Calculated properties

DFT-r2SCAN predicts that a (110) thin film of Hf₂Pt₃Pd (~7 Å thick) has a density of states within about 0.2 eV of the Fermi energy of 0.417 states/eV per atom.
rVV10 gives Ca₃RhCu(001) surface in #59 (6.5 Å thick) (remark: doubtful) a density of states within about 0.2 eV of the Fermi energy of 0.335 states/eV per atom.
DFT-PBEsol predicts that the (11-20) surface of TiPt3Si6 in P3m1 (3.8 Å film) (remark: doubtful: the average over energy may be far from the value at the Fermi level itself, and can even change the other way) has a density of states within about 0.2 eV of the Fermi energy of 0.507 states/eV per atom.
DFT-PBEsol gives V₂W(101̄0) surface in #194 (4.2 Å thick) a density of states within about 0.2 eV of the Fermi energy of 1.830 states/eV per atom.
DFT-r2SCAN predicts that a (110) thin film of TiMnRhGe (approximately 13 Å thick, with Pb on the outermost Ge sites) (remark: doubtful: the cells may be in different spin or electronic states, so their differences needn't come from the stated change) has a density of states within about 0.2 eV of the Fermi energy of 0.419 states/eV per atom, a spin polarization near the Fermi level of 26.81 % and a largest local spin magnetic moment μ_spin of 3.655 Bohr magnetons.
DFT-PBEsol gives NiAgCu₂ in #166 a density of states within about 0.2 eV of the Fermi energy of 0.554 states/eV per atom, a Fermi-surface average of vF of 5.276 10⁵ m/s, a Hill shear modulus of 56.96 GPa, a Hill Young's modulus EH of 153.0 GPa, a single-crystal elastic constant C11 of 263.3 GPa and a single-crystal elastic constant C12 of 124.3 GPa.
r2SCAN+rVV10 predicts that HfTi₃Si₄(010) surface in #26 (10.1 Å thick) has a density of states within about 0.2 eV of the Fermi energy of 0.682 states/eV per atom.
vdW-DF2 gives Ag₃ZnAl₆ in #164 a density of states within about 0.2 eV of the Fermi energy of 0.309 states/eV per atom.
DFT-PBEsol predicts that VSnO₂ in #166 has a density of states within about 0.2 eV of the Fermi energy of 0.980 states/eV per atom, a Fermi-surface average of vF of 2.100 10⁵ m/s, a spin polarization near the Fermi level of 89.72 %, a single-crystal elastic constant C11 of 145.7 GPa, a single-crystal elastic constant C12 of 156.6 GPa and a single-crystal elastic constant C13 of 82.77 GPa.
HSE03 predicts that HfCo₄Ge₆(100) surface in #121 (9.2 Å thick) has a density of states within about 0.2 eV of the Fermi energy of 0.328 states/eV per atom.
DFT-r2SCAN gives CoPd₂ in #71 a density of states within about 0.2 eV of the Fermi energy of 0.626 states/eV per atom, a Fermi-surface average of vF of 4.818 10⁵ m/s, a spin polarization near the Fermi level of -60.55 % and a largest local spin magnetic moment μ_spin of 2.247 Bohr magnetons.
MVS gives BaSbAs in P3m1 a density of states within about 0.2 eV of the Fermi energy of 0.184 states/eV per atom and a Fermi-surface average of vF of 5.813 10⁵ m/s.
optB88-vdW gives SrZnIn₂Sn(100) surface in #107 (9.5 Å thick) a density of states within about 0.2 eV of the Fermi energy of 0.486 states/eV per atom.
DFT-PBEsol gives a (110) thin film of Ba₂Zn (approximately 12 Å thick, with Sr on the outermost Ba sites) a density of states within about 0.2 eV of the Fermi energy of 0.945 states/eV per atom.
DFT-PBEsol predicts that PdTl₂ in #140 has a density of states within about 0.2 eV of the Fermi energy of 0.417 states/eV per atom.
DFT-r2SCAN predicts that W₂Mo₈Cr(100) surface in #12 (22.9 Å thick) has a density of states within about 0.2 eV of the Fermi energy of 0.657 states/eV per atom.